First-principles data

amorphous mixed oxide of indium, gallium and zinc in the atomic proportions 4:1:1, O atom (bonded to 3 In and 1 Zn; 2.78 Å from the defect) at an O vacancy (charge 0; the missing O was bonded to 3 In and 1 Zn; nearest metals In at 1.9 Å, In at 2.0 Å, In at 2.4 Å, Zn at 2.7 Å and Ga at 3.6 Å) / LAK on r²SCAN geometries (remark: such values missed their lab check; a learned potential made the glass; it may ionize in a larger cell) / nuclear quadrupole coupling constant C_Q of ¹⁷O -3.43 MHz
α-cristobalite SiO2(101) with 4.9 single silanols per nm², etch step (*O)3SiF + HBr(g) → (*O)2SiBrF + *OH (HBr breaking the Si-O back bond), 1.63 nm² cell / transition-state theory on r²SCAN+rVV10 (remark: this method missed its lab check on barriers) / log10 of the elementary-step rate per free surface site in s⁻¹ from the gas at p = 1 Torr and T = 25 °C -17.4 / log10 of the elementary-step rate per free surface site in s⁻¹ from the gas at p = 1 Torr and T = 250 °C -9.1 / log10 of the elementary-step rate per free surface site in s⁻¹ from the gas at p = 1 Torr and T = 600 °C -4.5 / log₁₀ of the surface reaction rate constant k (s⁻¹) from the adsorbed state at 25 °C -11.9 / log₁₀ of the surface reaction rate constant k (s⁻¹) from the adsorbed state at 250 °C -1.7 / log₁₀ of the surface reaction rate constant k (s⁻¹) from the adsorbed state at 600 °C 3.7
amorphous mixed oxide of indium, gallium and zinc in the atomic proportions 4:2:3, Zn atom (bonded to 4 O at 1.94 to 2.08 Å), defect-free, melt-quenched sample 6 / r²SCAN with semicore states (remark: such values missed their lab check; a learned potential made the glass) / ⁶⁷Zn C_Q -21.7 MHz
hydroxylated anatase TiO2(001) surface (4.7 terminal OH/nm²), surface O atom (bonded to H and Ti, and to In of the adsorbate; donating an H bond to O; level with the adsorbate-free surface's top heavy atom) beside the adsorbed product of the step O-H* + InMe3 → O-InMe2* + CH4, at a coverage of 0.78/nm² / PBEsol ΔSCF on r²SCAN+rVV10 geometries (remark: its lab check passed, but had no case like this; the real surface's full reconstruction is left out; the product may have lower forms) / O 1s core-electron binding energy (CEBE) from the adsorbate-free substrate's vacuum level on a scale anchored to one measured line 536.62 eV / XPS chemical shift of O 1s from the substrate component 0.94 eV
non-crystalline InGaZnO4, O atom (bonded to 2 In and 2 Zn; 3.60 Å from the defect) at interstitial H (charge -1; as a hydroxyl; nearest metals Ga at 2.7 Å, In at 2.8 Å, In at 2.8 Å, Zn at 2.9 Å and In at 2.9 Å) / r2SCAN meta-GGA (remark: such values missed their lab check; a learned potential made the glass; it may ionize in a larger cell; metals trap two of the electrons, and in HSE06 such forms are almost never as stable as charge +1) / nuclear quadrupole coupling constant C_Q of ¹⁷O 2.19 MHz / electric-field-gradient (EFG) asymmetry η 0.25
amorphous mixed oxide of indium, gallium and zinc in the atomic proportions 5:1:6, O atom (neighbours Ga at 1.83 Å (which has 4 O), Zn at 2.05 Å (4 O), Zn at 2.08 Å (5 O), In at 2.25 Å (6 O)), quenched structure 2, no defects, broadening of 1 eV, energy axis shifted so the ZnO peak matches experiment / r²SCAN with half a core hole (remark: not checked against measurements; a learned potential made the glass) / O K-edge absorption cross section at the 1st of 2 peaks 1.09 Mb / O K-edge XANES peak height (absolute cross section, 2nd of 2 peaks) 1.30 Mb
Ga-As bond breaking by acid hydrolysis (H3O⁺, aqueous) in the Ga(OH)2(H2O)-AsH2 cluster model of GaAs, no further explicit waters, etchant at 1 mol/L, hydrolysis / PBE0-D3(BJ)/SMD//B3LYP-D4 (remark: this method missed its lab check; includes the metal's uptake of water; the metal may hold too few waters; with so few waters the separated reactants lie too high, so the etchant seems too reactive) / Gibbs free energy of the reactant complex relative to the separated reactants at 25 °C -69.0 kJ mol⁻¹ / Gibbs energy at 25 °C of the hydrogen-transfer transition state TS1 with respect to the infinitely separated reactants 0.5 kJ mol⁻¹ / Gibbs free energy of the intermediate (bond intact, no new ligand other than water on the metal) relative to the separated reactants at 25 °C -43.7 kJ mol⁻¹ / G_rel(TS2) at 25 °C (Ga–As bond rupture, isolated reactants = 0) -27.0 kJ mol⁻¹ / G(product complex) − G(separated reactants) at 25 °C -32.1 kJ mol⁻¹
clean (0001) surface of ruthenium, reaction HfCp2Me2 → C12H15Hf* + H* (by C-H scission; HfCp2Me2 = bis(cyclopentadienyl)dimethylhafnium), 1.01 nm² supercell, gas pressure 10 Pa / transition-state theory on optB88-vdW//r²SCAN+rVV10 (remark: r2SCAN+rVV10 missed its lab check on sticking probabilities; a lower path may exist; with estimated vibrations) / log k (base 10, k in s⁻¹) for the surface reaction from the adsorbed state at 250 °C 7.7
SiH3SiH2 on the Sc/Si-terminated ScSi(010) surface (c < a < b setting) / r²SCAN+rVV10//rev-vdW-DF2 (remark: the same calculation in rev-vdW-DF2 missed its lab check) / ΔE_form (ref. SiH4(g) and H2(g)) -1.73 eV
clean TiN(100), reaction Mo(NtBu)2(NMe2)2 → Mo(NtBu)2(NMe2)* + NMe2* (Mo(NtBu)2(NMe2)2 = bis(tert-butylimido)bis(dimethylamido)molybdenum) at a full inhibitor layer of bis(dimethylamino)dimethylsilane (bound by SiMe2(NMe2)2 → SiC4H12N* + C2H6N*; 1.1 per nm²), 1.78 nm² surface unit cell / optB88-vdW//r²SCAN+rVV10 (remark: not checked against measurements; a product has no bond to the surface, and might desorb) / reaction energy to the adsorbed products, relative to the separated reactants -0.27 eV
amorphous In-Ga-Zn oxide (In:Ga:Zn = 3:1:2), In atom (bonded to 6 O; to 5 O without the defect; 2.78 Å from the defect) at interstitial H (charge -1; as a hydroxyl; nearest metals Zn at 2.3 Å, In at 2.4 Å, In at 2.7 Å, In at 2.8 Å and In at 3.0 Å) / r2SCAN meta-GGA (remark: such values missed their lab check, which had only other elements; a learned potential made the glass; metals trap two of the electrons, and in HSE06 such forms are almost never as stable as charge +1; includes a lasting rearrangement of the glass) / nuclear quadrupole interaction constant C_Q(¹¹⁵In) 265 MHz / electric-field-gradient (EFG) asymmetry η 0.50
amorphous mixed oxide of indium, gallium and zinc in the atomic proportions 1:1:2, O atom (bonded to 2 In and 2 Zn; 3.01 Å from the defect) at an O vacancy (charge +2; the missing O was bonded to 2 In and 2 Zn; nearest metals Zn at 1.7 Å, In at 2.6 Å, Ga at 3.0 Å, Zn at 3.1 Å and Zn at 3.2 Å) / HSE06 on r²SCAN geometries (remark: such values missed their lab check; a learned potential made the glass; includes a lasting rearrangement of the glass) / nuclear quadrupole coupling constant C_Q of ¹⁷O -1.87 MHz
monoclinic HfO2 (P21/c), N_O, O site type: 3 × Hf at mean 2.08 Å, spin polarization 0 μB at q = +1 and 1 μB at q = 0 / HISS (remark: one charge is never the lowest (negative U); a lower electronic state was found; one vibration describes it poorly; the host also self-traps holes; from an extrapolated curve; such barriers missed their lab check, and real ones can be far lower) / Marcus-theory energy barrier to hole capture, initial charge 0 0.15 eV
gaseous W(O)H⁻, triplet, anion of: hydridooxotungsten / ωB97M-V//ωB97X-D3(BJ) (remark: the singlet is spin-contaminated, so the true gap is probably about twice this) / relative electronic energy of the singlet (triplet = 0) 0.31 eV
supported In_5 cluster on hydroxylated α-Al2O3(0001) at a bridging-OH density of 15.3 nm⁻², unreacted with the surface / GGA-PBEsol (remark: the same calculation in r2SCAN+rVV10 missed its lab check; the flat form isn't level) / energy of the heaped or upright form less the flat-lying form -0.23 eV
amorphous mixed oxide of indium, gallium and zinc in the atomic proportions 1:1:4, Zn atom (bonded to 4 O; 3.85 Å from the defect) at interstitial H (charge +1; as a hydroxyl; nearest metals Zn at 2.3 Å, Zn at 2.4 Å, Zn at 2.5 Å, Zn at 2.6 Å and In at 2.7 Å) / LAK on r²SCAN geometries (remark: such values missed their lab check; a learned potential made the glass) / ⁶⁷Zn C_Q -20.9 MHz
dimerized Si(100) (2×1) with a single Cl chemisorbed on every dimer atom, recoil ejection of SiCl from the surface, 9.525 eV of recoil energy imparted along the outward normal to the entire SiCl moiety, attached via 3 Si–Si bonds with its Si lying 1.94 Å beneath the topmost atom, 1.18 nm² simulation cell, 0 K, single run / r²SCAN molecular dynamics / change in potential energy ΔU at t = 120.16 fs 7.16 eV / change in potential energy ΔU at t = 153.35 fs 7.28 eV
gaseous Hf(mmp)2(OtBu)2, from the crystal with space group P212121, 4 formula units per primitive cell, an ordered model of a disordered crystal / rev-vdW-DF2 / permanent dipole moment 2.36 D / mean distance between bonded hafnium and oxygen atoms 2.116 Å
glassy As2Se3, reaction As-As + H2O → As-OH + H-As of one molecule with one As-As bond, at one 2.57 Å bond picked for a low transition state and for a low product, with the attacked As bonded to 2 Se and 1 As, and the leaving As to 2 Se and 1 As at angles of 97° and 98° to the bond / r²SCAN+rVV10 (remark: this method missed its lab check on reaction energies; a learned potential made the glass) / ΔE_rxn (vs. free molecule + empty glass, negative = favourable) 0.28 eV
bare Mo(110), MoO2Cl2 adsorbed on a full inhibitor layer of thiophene (bound by thiophene → C4H4S*; 2.6 per nm²), less one molecule per cell,, 1.54 nm² cell / r²SCAN+rVV10 / shortest O–Mo distance between the molecule and the surface (O in the molecule, Mo in the surface) 2.04 Å / smallest adsorbate–substrate Mo–Mo separation 2.50 Å / vertical distance of the precursor's Mo above the undisturbed layer's highest heavy atom -0.5 Å / q_Bader of the adsorbed molecule -2.57 e
SrRh2As2 (I4/mmm), r2SCAN structure / r²SCAN + SOC + Boltzmann transport with a constant relaxation time (remark: the same calculation in r2SCAN missed its lab check on Hall coefficients for a constant mean free path; the mean Hall coefficient's sign depends on the scattering that is assumed) / low-field ordinary Hall constant at 295 K for a field applied along the a direction (positive if hole-like) 1.18 ×10⁻¹⁰ m³/C / initial slope dρ_H/dB of the ordinary Hall resistivity at 295 K for B ∥ c (negative if electron-like) 0.136 ×10⁻¹⁰ m³/C / direction-averaged ordinary low-field Hall coefficient RH at 295 K (negative for electrons) 0.835 ×10⁻¹⁰ m³/C
the gas-phase dissociative ionization e⁻ + IrCp(CO)(N2) → Ir(CO)(N2)⁺ + Cp + 2 e⁻ / r²SCAN-D4//ωB97X-D3(BJ) (remark: not checked against measurements) / thermochemical threshold at 0 K 11.96 eV
isolated Mo adatom on a pseudomorphic Cu monolayer on Co(0001) / r²SCAN+rVV10 (remark: this method missed its lab check on metal adatoms; the added element's arrangement is assumed) / adsorption energy relative to the free atom (negative = bound) -2.750 eV
bare AlN(10-10), surface N atom (bonded to 3 Al, and to C of the adsorbate; level with the adsorbate-free surface's top heavy atom) beside intact adsorbed HCOOH, coverage 1.08 per nm² / HSE06 ΔSCF on r²SCAN+rVV10 geometries (remark: its lab check passed, but had no case like this; at best metastable, as a reacted form is lower) / N 1s core-electron binding energy (CEBE) from the adsorbate-free substrate's vacuum level on a scale anchored to one measured line 401.65 eV / XPS chemical shift of N 1s from the substrate component 0.53 eV